DFT results

A surface Co atom (bonded to 9 Co, and to C and O of the adsorbate; level with the adsorbate-free surface's top heavy atom; one of 2 alike) beside intact adsorbed CoCp(CO)2 on adsorbate-free Co (0001) facet (coverage 1.19 per nm²) was studied in r²SCAN ΔSCF on r²SCAN+rVV10 geometries (remark: its lab check passed, but had no case like this; its calibration, in a metal, may not carry over; about the mean of a spin-split line), where its Co 2p3/2 binding energy (referenced to the Fermi level, calibrated to one measured line) equals 778.40 eV.